First-principles data

B3LYP-D4/C-PCM gives aqueous Ge-O scission with H<sub>3</sub>PO<sub>4</sub> as the etching species (Ge(OH)<sub>3</sub>-OSiH<sub>3</sub> cluster for SiGe oxide) (1 further explicit water, etchant at 1 mol/L, associative path) (remark: this method missed its lab check) a Gibbs energy rise at 25 °C (between the two points that set ωB97M-V's barrier) of 34.0 kJ/mol. HSE06 predicts that a S<sub>O</sub> center in beta-Ga<sub>2</sub>O<sub>3</sub> (on the O site with 3 Ga neighbours at a mean 1.91 Å, net spin 1 μB at charge +3 and 0 μB at charge +2) (remark: one charge is never the lowest (negative U); such energies were too low in their lab check) has a vertical emission energy if radiative (electron capture at charge +3) of 2.45 eV. r²SCAN molecular dynamics gives the Se knock-on in WSe<sub>2</sub> (tungsten selenide) (2H polytype, bonded to 3 W, 150-atom cell at 0 K, at r2SCAN+rVV10's lattice, kicked about 3° off [0001], 47° from pointing at a bonded neighbour, on a line that passes 0.2 Å from the Se atom 3.3 Å ahead, one trajectory after a recoil of 42.8 eV) a kinetic energy of the struck atom (at 697.29 fs) of 0.45 eV, a kinetic energy of the struck atom (at 1044.54 fs) of 0.89 eV and a kinetic energy of the struck atom (at 1557.76 fs) of 1.23 eV. r²SCAN+rVV10 gives NF<sub>3</sub>/r-SnO<sub>2</sub>(110) (clean) (coverage 0.78 per nm², intact) (remark: at best metastable, as a reacted form is lower in r2SCAN+rVV10) a net Bader charge on the adsorbate of 0.04 e and a vacuum level shift on adsorption of -0.29 eV. r²SCAN+rVV10 gives the (201) surface of antipolar orthorhombic (Pbca) ZrO2 (long axis a, with water at a chemical potential of -1.0 eV from a free molecule's energy at 0 K, lowest termination found) (remark: not checked against measurements) a water coverage of 8.0 H2O per nm². rev-vdW-DF2 predicts that the reaction Ni(acac)2* → Ni(CH3C(O)CHC(CH2)O)(acac)* + H* on Ni/Si-terminated NiSi(111) precovered with 3.9 I per nm² (1.54 nm² cell, acac: acetylacetonate) (remark: this method missed its lab check on clean surfaces' barriers) has an activation barrier from the adsorbed reactant of 1.54 eV and an energy of the transition state relative to the gas-phase reactant of -0.52 eV. PBEsol ΔSCF on r²SCAN+rVV10 geometries predicts that a Co atom (bonded to 2 C, and to 4 Co of the surface) of intact adsorbed CoCp2 on pristine Co(0001) (coverage 1.19 per nm²) (remark: its lab check passed, but had no case like this; partly dissociated, with a bond stretched by over 18%; at best metastable, as a reacted form is lower; about the mean of a spin-split line; less sure for a transition metal in a compound) has a core-level Co 2p3/2 binding-energy shift (relative to the substrate's own line) of -0.64 eV. RPBE gives a single Au atom adsorbed on the Ti(0001) surface at a biaxial tensile strain of 3% (remark: not checked against measurements) a hopping diffusion barrier in the easiest direction of 0.111 eV. DD-r²SCAN gives V<sub>Si</sub>–H<sub>i</sub> in quartz (SiO<sub>2</sub>) (P3<sub>2</sub>21) (net spin 1 μB at charge 0 and 0 μB at charge -1, in a metastable form at charge 0 and -1) (remark: such values missed their lab check) a vertical emission energy if radiative (electron capture at charge 0) of 4.07 eV, a vertical photoionization energy (electron release from charge -1) of 7.47 eV, a vertical emission energy if radiative (hole capture at charge -1) of 3.12 eV and a vertical photoionization energy (hole release from charge 0) of 6.51 eV. r2SCAN gives Hf on Al's site in InAlP2 (P-4m2) a unpaired electrons (charge +1) of 0.0 and a unpaired electrons (charge 0) of 1. r²SCAN+rVV10 predicts that the etch step *Zn + *OH + HBr(g) → *Zn-Br + H2O(g) (HBr turning OH into H2O) on hydroxylated wurtzite ZnO(10-10), with 3.0 terminal OH, 3.0 bridging OH and 3.0 H2O per nm² (1.34 nm² cell) has a zero-point correction to the reaction energy (from the separated reactants to the separated products) of 0.06 eV. r2SCAN predicts that an O atom (bonded to 1 In and 2 Ga; to 1 In and 3 Ga without the defect; 2.86 Å from the defect) at an O vacancy (charge 0; the missing O was bonded to 1 In and 2 Ga; nearest metals In at 1.8 Å, Ga at 1.8 Å, Ga at 3.0 Å, Ga at 3.1 Å and Ga at 3.5 Å) in amorphous In-Ga oxide (In:Ga = 1:5) (remark: such values missed their lab check; a learned potential made the glass) has a quadrupole coupling C_Q of ¹⁷O of 2.98 MHz and a field-gradient asymmetry η of 0.35. r²SCAN on HSE06 geometries predicts that a Sn<sub>Hf</sub> center in HfSiO<sub>4</sub> (I4<sub>1</sub>/amd) (charge +1, spin 1/2, about C1 symmetry, nucleus: Sn with 7 O at 2.04 to 2.22 Å, part of the defect, 2.81 Å from the atom with the most spin) (remark: the isotropic part lacks core polarization) has an isotropic ¹¹⁹Sn hyperfine coupling a of 34.9 MHz and an axial ¹¹⁹Sn hyperfine coupling b (A∥ = a + 2b) of 2.32 MHz. TASK gives missing O atom near the interface of amorphous HfO<sub>2</sub> with amorphous Al<sub>2</sub>O<sub>3</sub> (5.5 Å into the amorphous HfO2 from interface 1, at a site bonded to 3 Hf) (remark: one site in one model; a metastable level in HSE06; not converged with the cell's size; a lower structure may be missing; the same calculation in HSE06 missed its lab check) a transition level above valence band of amorphous HfO2 (+2/+1) of 4.21 eV. HSE06-D3(BJ)//r²SCAN+rVV10 gives the ligand transfer F* + BCl3 → Cl* + BFCl2, which hands Cl to the added Zr atom (originally bonded to 6 F) on β-ZrF<sub>4</sub>(100) bearing one additional ZrF<sub>4</sub> unit (1.54 nm² cell) (remark: r2SCAN+rVV10 missed its lab check on barriers; a more strongly bound state lies off this path) an overall barrier (largest rise from any state to a later one, desorption included) of 0.30 eV. optB88-vdW//rev-vdW-DF2 gives the reaction Al(CH3)* → Al* + CH3* on Al-terminated γ-TiAl(110) precovered with 11.0 C per nm² (1.37 nm² cell) (remark: the same calculation in rev-vdW-DF2 missed its lab check on clean surfaces' barriers; the layer has a lower arrangement that the search missed; the saddle has no imaginary mode on a rigid slab; the surface itself rearranges; counts from the reactant's rearranged layer; may include a further rebuilding of the surface) an energy of the transition state less that on the clean surface, both relative to the gas of -0.73 eV. rev-vdW-DF2 gives Ni(tmeda)Cl<sub>2</sub>(ads) + Al(C<sub>2</sub>H<sub>5</sub>)<sub>2</sub>(ads) → Ni(tmeda)Cl(ads) + Al(C<sub>2</sub>H<sub>5</sub>)<sub>2</sub>Cl(ads) on Ni<sub>2</sub>Al<sub>3</sub>(10-11) with Al termination (tmeda: tetramethylethylenediamine) a Ni-Cl distance in the transition state (breaking bond) of 3.27 Å, a Cl-Al distance in the transition state (forming bond) of 3.54 Å, a magnitude of the transition state's imaginary frequency (rigid slab) of 23 cm-1, a net Bader charge on the adsorbate in the transition state of -3.02 e and a zero-point correction to the forward barrier of 0.01 eV. HSE06 predicts that a Ga atom (bonded to 3 N at 1.95 to 1.97 Å; 1.7 Å from the defect's centre; 0.6 Å into the Al0.25Ga0.75N from the interface at the metal face (0001) of Al0.25Ga0.75N) at an N vacancy (charge +1; 1.2 Å into the amorphous Si3N4 from the interface at the metal face (0001) of Al0.25Ga0.75N) in a stack of Al<sub>0.25</sub>Ga<sub>0.75</sub>N with Si<sub>3</sub>N<sub>4</sub> films on its polar faces (remark: one small model of the interface) has an intrinsic-atomic-orbital (IAO) charge of Ga (ground state) of 0.58 e. RPBE//rev-vdW-DF2 predicts that CH<sub>3</sub>OH* → CH<sub>3</sub>O* + H* on Ru(0001) precovered with 5.9 O/nm² (1.02 nm² cell) (remark: not checked against measurements) has a reaction energy (each species adsorbed separately) of 0.38 eV. rev-vdW-DF2 gives adsorbed CH<sub>2</sub>OH on Me-amd-precovered (2.5 nm⁻²) Ir(111) (1.61 nm² cell, Me-amd: N,N'-dimethylacetamidinate) (remark: this method missed its lab check on clean surfaces; the clean surface's cell may differ in width) a change in adsorption energy from the clean surface (positive if weaker) of 0.17 eV. transition-state theory with Eckart tunneling on r²SCAN-D4//ωB97X-D3(BJ) gives the protolytic elimination of HCl from SiHCl<sub>2</sub>OCH<sub>3</sub> + CH<sub>3</sub>OH to form SiHCl(OCH<sub>3</sub>)<sub>2</sub> in the gas phase (remark: the same calculation in ωB97M-V missed its lab check on rates; part of the path wasn't followed, so the barrier may be higher) a log10 of the rate constant in cm³ molecule⁻¹ s⁻¹ (100 °C, high-pressure limit) of -21.0, a log10 of the rate constant in cm³ molecule⁻¹ s⁻¹ (200 °C, high-pressure limit) of -19.7, a log10 of the rate constant in cm³ molecule⁻¹ s⁻¹ (300 °C, high-pressure limit) of -18.8 and a log10 of the rate constant in cm³ molecule⁻¹ s⁻¹ (400 °C, high-pressure limit) of -18.2. ωB97M-V//ωB97X-D3(BJ) predicts that the gas-phase protolysis Rh(Me-amd)(CO)<sub>2</sub> + CH<sub>3</sub>SH → Rh(CH<sub>3</sub>S)(CO)<sub>2</sub> + HMe-amd (HMe-amd: N,N'-dimethylacetamidine, Me-amd: N,N'-dimethylacetamidinate) (remark: this method missed its lab check on transition metals' reaction enthalpies) has a reaction enthalpy at 298 K of 48.8 kJ/mol, a Gibbs energy of reaction at 100 °C and 1 bar of 43.2 kJ/mol, a Gibbs energy of reaction at 200 °C and 1 bar of 40.9 kJ/mol, a Gibbs energy of reaction at 300 °C and 1 bar of 38.5 kJ/mol and a Gibbs energy of reaction at 400 °C and 1 bar of 36.0 kJ/mol. r²SCAN on HSE06 geometries gives a Sc<sub>C</sub> center in C (Fd-3m) (charge 0, spin 1/2, about Cs symmetry, nucleus: Sc with 12 C at 1.86 to 2.64 Å, part of the defect, 1.86 Å from the atom with the most spin) (remark: not checked against measurements) a quadrupole coupling eQVzz/h of ⁴⁵Sc of 13.5 MHz. r2SCAN predicts that a Co<sub>i</sub> center in Zn<sub>2</sub>SnO<sub>4</sub> (zinc tin oxide) (P4<sub>1</sub>22) (remark: a lower state may be missing) has a unpaired electrons (charge +1) of 2 and a local moment on the Co atom (charge +1, in its PAW sphere) of 2.01 μB.